Calculated properties

| Compound | Space group | System | Functional | Result |
|---|---|---|---|---|
| monoclinic HgAg2GeS3Te | Cm | - | HSE06 hybrid DFT | lattice constant a 8.335 Å; lattice constant b 8.087 Å; lattice constant c 7.242 Å; density 5.845 g/cm³; mean distance to the nearest neighbour 2.404 Å; β of the conventional cell 123.9 ° |
| ScZrPd6 | P4/mmm | - | r2SCAN meta-GGA | lattice constant a 3.992 Å; lattice constant c 7.975 Å |
| cinnabar (mercury(II) sulfide) | P3221 | Ir-on-Hg substitution (IrHg), 1 in every 12 substituted | r2SCAN+rVV10 | lattice constant a 4.104 Å; lattice constant c 9.516 Å; mean distance from the doped site to its 2 nearest neighbours 2.298 Å; change in volume per atom -2.870 % |
| monoclinic PbIn9Ag2 | Cm | dopants on nearby sites | r2SCAN meta-GGA | lattice constant a 10.06 Å; lattice constant b 10.21 Å; lattice constant c 11.88 Å; shortest distance between the two Pb atoms 3.194 Å |
| La2Ni3IrSn4 | C222 | Ga substituting for Sn (site 2 of 3), 1 in 12 | DFT (PBEsol) | lattice constant a 6.235 Å; lattice constant b 6.238 Å; lattice constant c 10.26 Å; mean distance from the doped site to its 4 nearest neighbours 2.458 Å; change in volume per atom -1.144 % |
| cubic IrCrTi2 | Fm-3m | - | r2SCAN meta-GGA | lattice constant a 6.134 Å; density 9.784 g/cm³; mean distance to the nearest neighbour 2.656 Å; shortest distance between two atoms 2.656 Å |
| tetragonal ZnPd9Ta2 | P4/mmm | W-on-Ta substitution (WTa), 1 in every 8 substituted | r2SCAN meta-GGA | lattice constant a 3.913 Å; lattice constant c 11.73 Å; mean distance from the doped site to its 12 nearest neighbours 2.753 Å; change in volume per atom -0.163 % |
| RbAgHgSe2 | I-4m2 | - | HSE06 hybrid DFT | lattice constant a 6.240 Å; lattice constant b 6.240 Å; lattice constant c 14.56 Å; density 6.464 g/cm³; mean distance to the nearest neighbour 2.951 Å; mean distance from Hg to its 8 nearest neighbours 2.943 Å |
| tetragonal NiPtFe2N | P4/mmm | Co-on-Ni substitution (CoNi), 1 in every 6 substituted | r2SCAN meta-GGA | lattice constant a 3.857 Å; lattice constant c 3.782 Å; mean distance from the doped site to its 2 nearest neighbours 1.908 Å; change in volume per atom -0.044 % |
| tetragonal CdNaSb | P4/nmm | Al-on-Cd substitution (AlCd), 1 in every 8 substituted | r2SCAN meta-GGA | lattice constant a 4.700 Å; lattice constant c 7.538 Å; mean distance from the doped site to its 12 nearest neighbours 3.233 Å; change in volume per atom 0.577 % |
| CaGeO3 perovskite | Pnma | Ga substituting for Ge, 1 in 8 | r2SCAN meta-GGA | lattice constant a 5.305 Å; lattice constant b 7.474 Å; lattice constant c 5.280 Å; mean distance from the doped site to its 6 nearest neighbours 1.964 Å; change in volume per atom 1.081 % |
| orthorhombic Al3Pd5 | Pbam | Cd-on-Pd substitution (CdPd) (next to 6 Al and 7 Pd), 1 in every 20 substituted | r2SCAN meta-GGA | lattice constant a 5.409 Å; lattice constant b 10.58 Å; lattice constant c 4.056 Å; mean distance from the doped site to its 13 nearest neighbours 2.837 Å; change in volume per atom 1.541 % |
| Te | P212121 | Bi substituting for Te (site 2 of 4), 1 in 32 | r2SCAN meta-GGA | lattice constant a 7.570 Å; lattice constant b 8.543 Å; lattice constant c 9.609 Å; mean distance from the doped site to its 3 nearest neighbours 3.041 Å; change in volume per atom -1.237 % |
| VNbO4 | I-4m2 | S substituting for O (next to 1 Nb and 2 V), 1 in 20 | r2SCAN meta-GGA | lattice constant a 3.912 Å; lattice constant c 9.791 Å; mean distance from the doped site to its 3 nearest neighbours 2.317 Å; change in volume per atom 2.925 % |
| LaCr6S8 | R-3 | P substituting for S (3-fold site), 1 in 16 | r2SCAN meta-GGA | lattice constant a 8.760 Å; lattice constant c 11.15 Å; mean distance from the doped site to its 3 nearest neighbours 2.250 Å; change in volume per atom -0.060 % |
| tetragonal Sn5In4 | I4/mmm | - | r2SCAN meta-GGA | lattice constant a 10.03 Å; lattice constant c 4.824 Å |